Calculated properties

rhombohedral AlIn4As4Sb [R3m, rhombohedral] by r²SCAN+rVV10+SOC => ΔEf -0.3 eV atom⁻¹